{"formula": "gallium selenide Ga2Se5", "sg": "I4/m, #87", "xc": "HSE06", "computed widest gap near the Fermi level [eV]": 2.325, "computed gap between filled and empty levels [eV]": 2.325}
{"formula": "(100)-oriented BiSO surface", "sg": "I4/mmm, #139", "case": "thickness t = 5.9 Å", "xc": "PBEsol", "work function [eV]": 4.14}
{"formula": "V3Ag2SbS6", "sg": "P-62m, #189", "case": "neutral antimony-on-silver antisite (Sb(Ag)), supercell size: 36 atoms, reference: pure elements", "xc": "PET-OMat-S (machine-learned potential)", "formation energy [eV]": -0.03}
{"formula": "barium cobalt nitride BaCo2N2", "sg": "I4/mcm, #140", "case": "boron replacing nitrogen (BN), site fraction 1/12", "xc": "optB86b-vdW", "remark": "doubtful: it includes the strain energy of another functional's geometry", "substitution energy [eV]": 1.72}
{"formula": "Rh-Co-Ni compound Rh4CoNi5", "sg": "C2/m, #12", "case": "(100) face, thickness t = 12.8 Å", "xc": "PET-OMat-S (machine-learned potential)", "surface energy [J/m2]": 2.21}
{"formula": "ZnAlPS", "sg": "R3m", "case": "(11-20) surface, 17.2 Å film", "xc": "HISS", "remark": "doubtful: it includes the strain energy of another functional's geometry", "surface energy [J/m2]": 0.81}
{"formula": "L12 PtNi3", "sg": "Pm-3m, #221", "case": "gold replacing nickel (AuNi), site fraction 1/24", "xc": "SevenNet-0 (machine-learned potential)", "substitution energy [eV]": 0.56}
{"formula": "La-Ir-In compound LaIr2In2", "sg": "I4/mmm, #139", "case": "(100) face, thickness t = 6.4 Å", "xc": "PBEsol", "density of states within about 0.2 eV of the Fermi level [states/eV per atom]": 0.810}
{"formula": "titanium vanadium silicide Ti2VSi6", "sg": "C222, #21", "case": "(001) face, thickness t = 19.4 Å", "xc": "HSE06", "work function [eV]": 3.59}
{"formula": "TiTa5Pt2", "sg": "P-4m2", "xc": "r2SCAN", "volume [Å³/atom]": 17.0}
{"formula": "scandium zirconium aluminum carbide Sc2ZrAlC", "sg": "P4/mmm, #123", "case": "phosphorus replacing carbon (PC), site fraction 1/6", "xc": "MS1", "density of states within about 0.4 eV of the Fermi level [states/eV per atom]": 0.412}
{"formula": "UBiTe", "sg": "P4/nmm", "case": "(100) surface, 6.5 Å film", "xc": "vdW-DF2", "remark": "doubtful: it includes the strain energy of another functional's geometry", "surface energy [J/m2]": 0.49}
{"formula": "Ta-Mo compound Ta5Mo", "sg": "P4/mmm, #123", "case": "(110) face, thickness t = 9.2 Å", "xc": "r2SCAN", "surface energy [J/m2]": 2.62}
{"formula": "Co-Ag compound Co5Ag3", "sg": "P3m1, #156", "case": "zinc replacing cobalt (ZnCo) (site 5 of 5), 20% Zn doping", "xc": "r2SCAN", "lattice constant a [Å]": 2.694, "lattice constant c [Å]": 17.43, "mean distance from the doped site to its 12 nearest neighbours [Å]": 2.754, "change in volume per atom [%]": 2.217}
{"formula": "Pt2Al3", "sg": "P-3m1", "case": "(11-20) surface, 6.3 Å film", "xc": "PET-OMat-S (machine-learned potential)", "surface energy [J/m2]": 1.30}
{"formula": "MnCo3Al2", "sg": "P4/mmm", "case": "Hg substituting for Al, 1 in 8", "xc": "r2SCAN", "remark": "doubtful", "substitution energy [eV]": 3.18}
{"formula": "tantalum niobium platinum silicide TaNbPt2Si2", "sg": "Pmn21, #31", "xc": "PET-OMat-S (machine-learned potential)", "formation energy [eV/atom]": -0.78}
{"formula": "tantalum tin sulfide TaSnS4", "sg": "P21/m, #11", "xc": "r²SCAN+D3(BJ)", "density of states within about 0.4 eV of the Fermi level [states/eV per atom]": 0.251}
{"formula": "Ba-Ca-Mg compound Ba3CaMg2", "sg": "P4/mmm, #123", "xc": "r²SCAN+SOC", "density of states within about 0.2 eV of the Fermi level [states/eV per atom]": 1.059}
{"formula": "tantalum molybdenum nitride TaMoN", "sg": "P4/nmm, #129", "case": "sodium replacing molybdenum (NaMo), site fraction 1/8", "xc": "r2SCAN", "substitution energy [eV]": 3.95}
{"formula": "Ir3Se2Te4", "sg": "C2/m", "xc": "r2SCAN", "density of states within about 0.2 eV of the Fermi level [states/eV per atom]": 0.176}
{"formula": "lithium zinc chloride LiZnCl3", "sg": "Cmc21, #36", "case": "copper replacing zinc (CuZn), site fraction 1/6", "xc": "r²SCAN+D4", "computed widest gap near the Fermi level [eV]": 3.830, "computed gap between filled and empty levels [eV]": 0.655}
{"formula": "Ba8Mg", "sg": "I4/mmm", "xc": "r2SCAN", "formation energy [eV/atom]": 0.02}
{"formula": "Cr3Si-type trimolybdenum silicide", "case": "tantalum replacing molybdenum (TaMo), site fraction 1/24", "xc": "r2SCAN", "lattice constant a [Å]": 4.892, "mean distance from the doped site to its 14 nearest neighbours [Å]": 2.851, "change in volume per atom [%]": 0.464}